Simulation summary

When phosphorus incorporated on the aluminum sublattice (P(Al)) in wurtzite aluminum nitride (defect charge +2, point group C3v) is calculated with r²SCAN, the ⟨d(P–N)⟩ over 4 N neighbors of the defect P is 1.693 Å and the total magnetic moment (spin contribution) is 0 Bohr magnetons.

We ran HSE on silver incorporated on the hafnium sublattice (Ag(Hf)) in m-hafnium oxide (charge +2, spin 1/2, about C1 symmetry, nucleus: O with 1 Ag at 2.02 Å and 2 Hf at 2.16 to 2.22 Å, 2.63 Å from the atom with the most spin) and found that its ¹⁷O A_iso is -7.54 MHz, its axial component of the ¹⁷O hyperfine tensor, (A∥ − A_iso)/2 is -7.18 MHz, its nuclear quadrupole coupling constant of ¹⁷O is -11.7 MHz, its η is 0.37, its net spin within the atom's Voronoi cell is 0.042 electrons and its s contribution to the site's PAW-sphere spin magnetisation is 0.001 electrons.

When the band of the antisymmetric Hf-O stretch of O bonded to two Al and Hf (mixed with the bend of OH bonded to two Al; skeletal bend at Al bonded to six O; the lower in wavenumber of 2 such; one mode per cell) at the reacting site after the step O-H* + (O)2HfCl2* → (O)3HfCl* + HCl (earlier: HfCl4 binds at O-H and loses Cl as HCl, then the grafted group loses Cl as HCl to another O-H) on α-Al₂O₃(0001) (hydroxylated, bridging OH: 15.3 nm⁻²) (in-plane cell area of 1.4 nm²) is calculated with GGA-PBEsol (remark: not checked against measurements; the product may have lower forms; less sure, as it couples to atoms that were held), the out-of-plane IR intensity per cell is 1.0 km/mol.

We ran r²SCAN+rVV10 on an isolated slab with 6 metal-atom layers built from bulk P21/c HfO₂ in the (-111) orientation (2 H₂O adsorbed on each face and 2 Gd for Hf with 1 V_O, all per 44 Å² cell, dopants in the subsurface (second) cation layer) (remark: not checked against measurements) and found that its effective coordination number averaged over Gd sites is 6.95, its average Gd bond length is 2.321 Å, its avg. Gd partial charge (Bader) is 2.12 e, its closest Gd···Gd contact distance is 3.67 Å, its minimum distance between Gd and the oxygen vacancy is 3.43 Å and its average change in the vectors between bonded atoms far from any dopant is 0.05 Å.

We ran PBEsol ΔSCF on r²SCAN+rVV10 geometries on a Cl atom (in Cl4Ta; bonded to Ta) of the adsorbed product of the step O-H* + TaCl5 → O-TaCl4* + HCl on hydroxylated monoclinic ZrO2(-111), with 4.5 bridging OH per nm² (coverage 0.75 per nm²) (remark: its lab check passed, but had no case like this; the product may have lower forms) and found that its BE(Cl 2p3/2) relative to E_vac of the surface prior to adsorption (single-line experimental calibration) is 203.16 eV.

When a W atom (in a molecule with no bond to the surface; bonded to 4 N) of intact adsorbed W(NtBu)2(NMe2)2 on α-cristobalite SiO₂(101) with OSiMe3 and OH coverages of 2.4 and 2.4 nm⁻² (adsorbed at a surface density of 0.61 × 10¹⁴ per cm²) is calculated with r²SCAN on r²SCAN+rVV10 geometries (remark: one of several forms of this termination), the Q_Bader of W (ground state) is 2.41 e, the Bader charge on core-ionised W, counting the hole's positive charge is 2.14 e and the adsorbate's uptake of Bader electrons in response to core ionisation (overstates the charge transfer) is 0.05.

We ran HSE06 on r²SCAN geometries on an O atom (of a hydroxyl; neighbours Ga at 1.89 Å (which has 4 O), Ga at 1.92 Å (5 O); H at 0.972 Å; 0.97 Å from the defect) at interstitial H (charge -1; as a hydroxyl; nearest metals Ga at 2.6 Å, Ga at 2.6 Å, Ga at 2.8 Å, Ga at 3.4 Å and Zn at 3.4 Å) in amorphous In-Ga-Zn oxide (In:Ga:Zn = 2:3:1) (remark: such values missed their lab check; a learned potential made the glass; it may ionize in a larger cell; metals trap two of the electrons, and in HSE06 such forms are almost never as stable as charge +1) and found that its ¹⁷O quadrupole coupling constant (C_Q) is 8.33 MHz and its quadrupole asymmetry parameter η is 0.51.

We ran r²SCAN with semicore states on an O atom (bonded to 1 Ga and 2 Zn at 1.82 to 2.04 Å) in amorphous ternary oxide containing gallium and zinc in a mole ratio of 1 to 5 (no defects, quench #3) (remark: such values missed their lab check; a learned potential made the glass; the sign means little, as η is near 1) and found that its ¹⁷O quadrupole coupling constant (C_Q) is 4.67 MHz.

When the band of the rock of CH3 bonded to O (2 modes per cell) at the reacting site before the step OMe* + H* → MeOH (earlier: MeOH dissociates at a bond to H) on Mo(110) with no preadsorbed species (in-plane cell area of 1.1 nm²) is calculated with r²SCAN+rVV10 (remark: not checked against measurements), the out-of-plane IR intensity per cell is 0.1 km/mol.

We ran a mean-field microkinetic model on optB88-vdW//rev-vdW-DF2 (worse than guessing on published processes) on thermal ALD of Cu on Cu(111) from Cu(hfac)2, then Zn(C2H5)2 (doses: 10 Pa for 2 s then 100 Pa for 10 s, with 5 s purges, hfac: hexafluoroacetylacetonate) (remark: this model missed its lab check; the precursor already loosens a ligand as it lands; the model has no sink for the precursor's carbon, so any that stays limits growth; self-limited growth, with solid C favoured) and found that its net Cu deposition per ALD cycle at 100 °C is 4.3 atoms/nm², its net Cu deposition per ALD cycle at 200 °C is 3.2 atoms/nm², its net Cu deposition per ALD cycle at 300 °C is 2.4 atoms/nm² and its net Cu deposition per ALD cycle at 400 °C is 1.8 atoms/nm².

We ran optB88-vdW//rev-vdW-DF2 on SiH₂Cl on the CH₃-modified TaSi₂(10-12) slab (silicon termination, initial CH₃ surface density 7.9 per nm²) (in-plane cell area 1.53 nm²) (remark: the same calculation in rev-vdW-DF2 missed its lab check on clean surfaces; the surface itself rearranges; the layer has a lower arrangement that the search missed) and found that its ΔE_f (vs. SiH₄(g), HCl(g), H₂(g)) is -1.37 eV and its change in E_ads with respect to the pristine surface (positive = less strongly bound) is 0.21 eV.

We ran PBEsol on HSE06 geometries on Mn on Hf's site in HfSiO4 in I41/amd (charge +2, spin 5/2, about Cs symmetry, nucleus: Mn with 6 O at 1.85 to 2.07 Å, part of the defect and with the most spin) and found that its net spin within the atom's Voronoi cell is 2.747 electrons.

We ran r²SCAN+rVV10 on the reaction Ga(NMe2)3* → Ga(NMe2)3(g) at the added Ga atom (originally bonded to 6 F) on GaF₃(01-12) with an extra GaF₃ formula unit (surface area of 2.01 nm² per cell) (remark: not checked against measurements) and found that its E_des of the etch product is 4.18 eV.

When one impact of a neutral 25 eV Cl atom on rearranged form of amorphous Si3N4 with F and NH (incident along the normal, on a line that passes 1.77 Å from H 0.7 Å above the top and 1.30 Å from N at the top, slab at 0 K, depths below the host's highest atom, negative above it) is calculated with r²SCAN molecular dynamics (remark: one trajectory, not a mean; a learned potential made the glass), the projectile depth d(t = 0.8 fs) is -3.11 Å, the projectile depth d(t = 6.1 fs) is -2.48 Å, the projectile depth d(t = 11.5 fs) is -1.85 Å, the projectile depth d(t = 16.9 fs) is -1.23 Å, the projectile depth d(t = 23.4 fs) is -0.55 Å and the projectile depth d(t = 31.1 fs) is 0.05 Å.

We ran RPBE on a threefold-coordinated Si atom with one dangling bond and three O neighbours, near the interface between SiO₂ and Si₀.₇₅Ge₀.₂₅(110) strained to the Si lattice (4.3 Å into the amorphous SiO2 from interface 2, total charge 0, reaction: Si-H + NH3 → Si-NH2 + H2) (remark: one path at one site in one model; an end point may not be fully relaxed; may include a change elsewhere in the stack; the path dips below its start; the reactants have a lower arrangement; not checked against measurements) and found that its initial-state energy relative to the isolated neutral passivated site and gas-phase NH₃ is 1.47 eV.

When tantalum incorporated on the gallium sublattice (Ta(Ga)) in zinc-blende gallium arsenide in F-43m (q = +2, defect density 1×10²⁰ cm⁻³, RTA at 300 K, without phonon-carrier scattering) is calculated with HSE06 (partly with r²SCAN force constants) + T-matrix and Boltzmann transport (remark: the same calculation in r2SCAN missed its lab check on dopants that give free carriers; the defect's scattering is probably a little low; from a small supercell, whose images affect the defect strongly), the cut-off frequency below which phonon modes account for 50% of the lattice heat conduction is 1.3 THz and the phonon MFP at 50% thermal conductivity accumulation is 230 nm.